Calculated properties

Q: What does HSE06 hybrid DFT give for near-interfacial F_i defect in an a-HfO₂/a-InGa₃Zn₂O₈ stack (distance to interface 1 = 5.4 Å, in a-InGa₃Zn₂O₈, CN(Ga) = 1 at q = +1, CN(Zn) = 2 at q = -1) (remark: one site in one model; includes a wider rearrangement of the stack; involves a charge at which the stack's own anions bond to each other; the defect moves or rebonds away from this site; this method missed its lab check)?
A: The thermodynamic transition level ε(+1/-1) relative to the valence band maximum of amorphous InGa₃Zn₂O₈ is 1.70 eV, the trap depth below the conduction band of amorphous InGa₃Zn₂O₈, +1/-1 transition is 1.16 eV, the thermodynamic transition level ε(+1/-1) relative to the valence band maximum of amorphous HfO₂ is 1.30 eV and the trap depth below the conduction band of amorphous HfO₂, +1/-1 transition is 4.25 eV.

Q: What does r2SCAN meta-GGA give for substitutional indium (In_Al) near the interface in an amorphous Al₂O₃-on-InGa₃Zn₂O₈ stack, both layers amorphous (z = 2.3 Å into a-Al₂O₃ (z = 0 at interface 2), bonding neighbors: 4 O) (remark: one site in one model; a metastable level in HSE06; the glass itself may hold the carrier; the same calculation in HSE06 missed its lab check)?
A: The thermodynamic transition level ε(+1/0) relative to the valence band maximum of amorphous InGa₃Zn₂O₈ is 0.32 eV.